First-principles data

hybrid DFT (HSE06) run on SiO2/4H-SiC (polar faces), C atom (bonded to 4 Si at 1.86 to 1.90 Å; 3.2 Å from the defect's centre; 0.7 Å into the 4H-SiC from the interface at the C face (000-1) of 4H-SiC) at Si on C's site (charge 0; 0.4 Å into the 4H-SiC from the interface at the C face (000-1) of 4H-SiC) in a stack (remark: one small model of the interface) finished: ground-state intrinsic atomic orbital (IAO) charge on the carbon atom = -1.11 e